stannite CuZn2InSe4, neutral copper antisite on the selenium site, 32-atom host supercell, chemical potentials taken from the elemental phases; PBEsol; E_form: 3.55 eV
KMgH3 (potassium magnesium hydride) (Pm-3m), neutral magnesium vacancy defect, 40-atom host supercell, chemical potentials taken from the elemental phases; PBE (remark: doubtful: it includes the strain energy of another functional's geometry); E_form: 5.40 eV
Ga5As3Sb2 (Cm), neutral antimony vacancy defect (site 2 of 2), 30-atom host supercell, chemical potentials taken from the elemental phases; PET-OMat-S (machine-learned potential); E_form: 2.39 eV
AuGaGeSe4 (I-4), neutral germanium antisite on the selenium site, 35-atom host supercell, chemical potentials taken from the elemental phases; PBE; E_form: 1.51 eV
GaAl2PAs2 (Pm), neutral interstitial hydrogen atom, 24-atom host supercell, chemical potentials taken from the elemental phases; PBE; E_form: 1.68 eV
Hf3TiC2N2 (R3m), neutral hafnium vacancy defect (site 1 of 3), 32-atom host supercell, chemical potentials taken from the elemental phases; SevenNet-l3i5 (machine-learned potential); E_form: 5.53 eV
Ti5NbN6 (C2/m), neutral niobium antisite on the titanium site (site 1 of 3), 36-atom host supercell, chemical potentials taken from the elemental phases; r2SCAN (remark: doubtful: it includes the strain energy of another functional's geometry); E_form: 1.73 eV
RuBr3 (ruthenium tribromide) (P63/mcm), neutral ruthenium self-interstitial, +1.2% biaxial (0001) strain, 24-atom supercell, Br-rich conditions; r²SCAN+rVV10 (remark: doubtful: it includes the strain energy of another functional's geometry); E_form: 3.59 eV
CdZnO2 (R3m), neutral Zn vacancy, 28-atom cell, from the pure elements; PBE+D3 (remark: doubtful: it includes the strain energy of another functional's geometry); E_form: 5.59 eV
WMo2C3 (P-6m2), neutral interstitial nitrogen atom, 24-atom host supercell, chemical potentials taken from the elemental phases; SevenNet-0 (machine-learned potential); E_form: 2.98 eV
SnGeO4 (Cmmm), neutral germanium vacancy defect, 24-atom host supercell, chemical potentials taken from the elemental phases; SevenNet-l3i5 (machine-learned potential); E_form: 11.06 eV
Mo4SSe7 (P3m1), neutral selenium antisite on the molybdenum site (site 4 of 4), 36-atom host supercell, chemical potentials taken from the elemental phases; LDA (remark: doubtful: it includes the strain energy of another functional's geometry); E_form: 4.83 eV
wolframite-type scandium orthotantalate, neutral scandium vacancy defect, 24-atom host supercell, chemical potentials taken from the elemental phases; r²SCAN+D3(BJ)-ATM (remark: doubtful: it includes the strain energy of another functional's geometry); E_form: 15.66 eV
Ag4Br3Cl (Pm-3m), neutral bromine self-interstitial, 32-atom host supercell, chemical potentials taken from the elemental phases; PBE; E_form: 0.88 eV
Pb3ZrTi2O9 (Pm), neutral zirconium antisite on the lead site (4-fold site), 30-atom host supercell, chemical potentials taken from the elemental phases; r2SCAN (remark: doubtful: it includes the strain energy of another functional's geometry); E_form: -2.30 eV
HfZr4C2N3 (Cm), neutral zirconium vacancy defect (site 2 of 4), 30-atom host supercell, chemical potentials taken from the elemental phases; PET-OMat-S (machine-learned potential); E_form: 3.65 eV
In4GaSc3N8 (P3m1), neutral nitrogen vacancy defect (site 7 of 8), 48-atom host supercell, chemical potentials taken from the elemental phases; rev-vdW-DF2 (remark: doubtful: it includes the strain energy of another functional's geometry); E_form: 4.49 eV
Hf3Zr2N5 (C2/m), neutral hafnium vacancy defect (site 2 of 2), 30-atom host supercell, chemical potentials taken from the elemental phases; PBE (remark: doubtful: it includes the strain energy of another functional's geometry); E_form: 2.34 eV
SnPtS4 (P3m1), neutral S-on-Pt antisite, 24-atom cell, from the pure elements; PET-OMAD-S (machine-learned potential) (remark: doubtful: it includes the strain energy of another functional's geometry); E_form: 2.47 eV
TaWSe4 (P-3m1), neutral Ta vacancy, 36-atom cell, from the pure elements; SevenNet-l3i5 (machine-learned potential) (remark: doubtful: it includes the strain energy of another functional's geometry); E_form: 3.16 eV
ZnS (P42/mnm), neutral H interstitial, 32-atom cell, S-rich; LAK (remark: doubtful: it includes the strain energy of another functional's geometry); E_form: 2.38 eV
Si3CGe2 (P3m1), neutral carbon antisite on the germanium site (site 2 of 2), 24-atom host supercell, chemical potentials taken from the elemental phases; SevenNet-l3i5 (machine-learned potential); E_form: -0.11 eV
Sc3InN4 (Cmmm), neutral Sc vacancy (site 1 of 2), 32-atom cell, from the pure elements; r2SCAN (remark: doubtful: it includes the strain energy of another functional's geometry); E_form: 9.91 eV
InAl3O6 (R3), neutral aluminum vacancy defect (site 1 of 3), 40-atom host supercell, chemical potentials taken from the elemental phases; PET-OMat-S (machine-learned potential); E_form: 11.24 eV